DFT results

Task: estimate the r²SCAN result for monoclinic Sc4W2In3C3 (space group No. 15).
Answer: average atomic basin volume of scandium from Bader analysis 10.6 Å³, average atomic basin volume of tungsten from Bader analysis 17.5 Å³, average atomic basin volume of indium from Bader analysis 26.9 Å³ and average atomic basin volume of carbon from Bader analysis 13.6 Å³

Q: What does r²SCAN give for orthorhombic arsenic(V) oxide?
A: The average atomic basin volume of arsenic from Bader analysis is 6.5 Å³ and the average atomic basin volume of oxygen from Bader analysis is 13.8 Å³.

Task: estimate the r2SCAN shifted to the HSE06 gap result for RbNaCN2 (space group P2/c).
Answer: refractive index extrapolated to infinite wavelength 1.70, high-frequency relative permittivity 2.88, n(589 nm) 1.73, birefringence Δn at long wavelengths 0.326, double refraction for 589 nm light 0.358 and Abbe's number 31

Task: estimate the r²SCAN result for trigonal CaNpZrO6 (space group No. 163).
Answer: volume 14.5 Å^3/atom

Task: estimate the r2SCAN+U result for Ca2FeIrO6 (space group C2/m).
Answer: magnetic moment 0.70 Bohr magnetons per atom

Q: What does r2SCAN+rVV10 give for tetragonal DyAgTe2 (space group No. 113)?
A: The C11 is 71.0 GPa, the C12 is 34.4 GPa, the C13 is 39.4 GPa, the C33 is 65.8 GPa, the C44 is 28.1 GPa and the C66 is 39.7 GPa.

Q: What does r²SCAN give for orthorhombic Fe(N2H4)(PO4) (space group No. 56)?
A: The size of the N NMR quadrupolar coupling C_Q is 4.40 MHz and the frequency of the uppermost N NQR line is 4.25 MHz.

Q: What does r²SCAN give for monoclinic Cu2P3O10 (space group No. 11)?
A: The compression modulus is 95 GPa.